Calculated properties

| Crystal | Space group | System | Functional | Remark | Result |
|---|---|---|---|---|---|
| gallium zinc oxide (amorphous, 1 Ga per 5 Zn) | - | Zn atom (bonded to 4 O at 1.87 to 2.07 Å), no defects, quench #6 | r2SCAN with semicore states | such values missed their lab check; a learned potential made the glass; the sign means little, as η is near 1 | nuclear quadrupole coupling constant C_Q of ⁶⁷Zn -23.2 MHz |
| Tb-doped tetragonal (P42/nmc) HfO2 with Tb on 12.5% of cation sites and compensating vacancies on 3.12% of O sites | - | σ = 0, single SQS configuration, Hf28Tb4O62 | r2SCAN+rVV10 | this method missed its lab check; the tetragonal cell is distorted, and is tetragonal only on average | total energy difference with respect to the polar Pca2_1 polymorph -13.0 meV per formula unit |
| formation of [Ti(C6H13NO3)(OH)2] from [Ti(OH)4(H2O)2] and C6H15NO3 in aqueous solution with release of 4 H2O | - | ligand, in any protonation state: triethanolamine | DLPNO-CCSD(T)/CBS//B3LYP-D4 plus ωB97M-V/SMD solvation with no outer waters | not checked against measurements, and ωB97M-V/SMD's mean absolute error on binding constants is 9.3 log units | log K_eq at 25 °C 17.2 |
| hydroxylated m-HfO2(-111) with 2.3 terminal and 2.3 bridging OH groups per nm² | - | band of the antisymmetric Hf-O stretch of O bonded to two Hf and Mo (one mode per cell) at the reacting site before the step O-MoF5* + H2O → O-MoF4(OH)* + HF (earlier: MoF6 binds at O-H and loses F as HF), computational cell 1.3 nm² in area | r2SCAN+rVV10 | such values missed their lab check in r2SCAN+rVV10; other bonds also changed, which the equation doesn't show | harmonic vibrational wavenumber ν̃ 613 cm^-1; harmonic wavenumber ν̃ of the deuterated analogue (D instead of H) 607 cm^-1 |
| Nb2N | No. 162 | Ga-on-Nb substitution (GaNb) | optB86b-vdW on r2SCAN geometries | not checked against measurements | defect formation energy of dissolved Ga, chemical potentials fixed by bulk Ga and bulk Nb 2.28 eV |
| indium zinc oxide (amorphous, 5 In per 1 Zn) | - | In atom (neighbours O at 2.11, 2.12, 2.17, 2.24 and 2.39 Å; H at 1.81 Å; nearest metal In at 3.29 Å; 1.81 Å from the defect) at interstitial H (charge -1; as H on metal; nearest metals In at 1.8 Å, In at 2.1 Å, In at 2.8 Å, In at 3.1 Å and In at 3.2 Å) | LAK ΔSCF on r2SCAN geometries | not checked against measurements; a learned potential made the glass; usually not the lowest form at this charge; without the cell's charged background, about 0.2 eV higher per unit of positive charge | In 3d core-level binding energy shift relative to the In average in the defect-free film -0.40 eV |
| amorphous indium gallium zinc oxide with an atomic ratio of In:Ga:Zn = 1:3:6 | - | Zn atom (bonded to 4 O; 3.77 Å from the defect) at an O vacancy holding one H (charge +1; as H on metal; the missing O was bonded to 1 Ga and 3 Zn; nearest metals Ga at 1.7 Å, Zn at 2.0 Å, Zn at 2.1 Å, Zn at 2.6 Å and Zn at 3.4 Å) | LAK on r2SCAN geometries | such values missed their lab check; a learned potential made the glass | nuclear quadrupole coupling constant C_Q of ⁶⁷Zn 15.2 MHz |
| SiH3 on Ir(111) with 7.8 preadsorbed Cl atoms per nm² | - | slab area 1.03 × 10⁻¹⁴ cm² per cell | rev-vdW-DF2 | a bond is so stretched that an adsorbate may be little more than its pieces; the layer rearranges into a higher form than its reference, and a lower one may exist; an adsorbed state may be short-lived; the search may have missed a lower arrangement of the layer | shortest adsorbate-to-substrate Si–Ir bond distance 2.30 Å; shortest adsorbate-to-substrate H–Ir bond distance 1.63 Å; maximum Si–H bond distance in the adsorbate 1.86 Å |
| GaF3(01-12) at its sixfold site | - | reaction Ga(NMe2)2* + F* + Ga(NMe2)3(g) → Ga(NMe2)3* + GaF(NMe2)2(g) at a top Ga atom (originally bonded to 6 F), 2.01 nm² cell | ωB97M-V//r2SCAN+rVV10 | not checked against measurements; a state may be metastable | ligand-uptake reaction energy -0.62 eV |
| (0001)-oriented SiC (4H polytype) with one OH bonded to each uppermost silicon atom | - | band of the Si-O stretch of OH bonded to Si (the lower in wavenumber of 2 such; 11 modes per cell), computational cell 1.0 nm² in area | r2SCAN+rVV10 | an idealized termination | harmonic freq. (intensity-weighted avg.) 854 cm^-1; harmonic wavenumber ν̃ of the deuterated analogue (D instead of H) 852 cm^-1 |
| capacitor at V = 0 (film: wurtzite Al0.67Sc0.33N (0001), both electrodes: TiN (111) with Ti termination) | - | 8 cation planes thick, ordered alloy with zigzag chains of the rarer cation, rock-salt TiN strained to fit the film, abrupt single-domain model, polarized from bottom to top, with one added H atom in the layer of cation plane 3 from the bottom, one per 55 Å², neutral cell, planes counted from the interface that the polarization points away from | r2SCAN+rVV10 | not checked against measurements; the electrode is strained by up to 5.6% | electronic density of states D(E_F) in cation layer 7 0.0054 per eV per cation; electronic density of states D(E_F) in cation layer 8 0.018 per eV per cation |
| hexagonal GeO2 | - | Mg-on-Ge substitution (MgGe), charge +1, spin 3/2, about C2 symmetry, nucleus: O with 2 Ge at 1.73 to 1.75 Å, 2.68 Å from the atom with the most spin, mean of 2 alike | HSE06 | a lower, rearranged state exists; the ground state is unsure | smallest-magnitude principal value of the ¹⁷O hyperfine tensor 1.31 MHz; oxygen-17 hyperfine interaction tensor eigenvalue with the middle absolute value 1.48 MHz; largest-magnitude principal value of the ¹⁷O hyperfine tensor -7.67 MHz; core spin-polarisation contribution to A_iso(¹⁷O) 2.40 MHz |